First-principles data

When MnSi2Y (space group Cmcm) is calculated with r2SCAN, the mean Bader atomic volume of yttrium is 14.9 Å^3, the mean Bader atomic volume of manganese is 13.4 Å^3 and the mean Bader atomic volume of silicon is 19.4 Å^3.
We ran r²SCAN+rVV10 on C20H26N4 (space group P-1) and found that its mean Bader atomic volume of carbon is 9.6 Å^3, its mean Bader atomic volume of hydrogen is 6.7 Å^3 and its mean Bader atomic volume of nitrogen is 12.5 Å^3.
We ran r2SCAN on Au3SbSr2 (space group Fmmm) and found that its mean Bader atomic volume of strontium is 19.3 Å^3, its mean Bader atomic volume of gold is 29.8 Å^3 and its mean Bader atomic volume of antimony is 33.4 Å^3.
We ran r2SCAN on Ag2YZn9 (space group R-3m) and found that its mean Bader atomic volume of yttrium is 15.9 Å^3, its mean Bader atomic volume of silver is 19.6 Å^3 and its mean Bader atomic volume of zinc is 14.9 Å^3.